zinc metagermanate (ZnGeO3) (C2/c, monoclinic)
functional: PBE
E_f: -1.5 eV per atom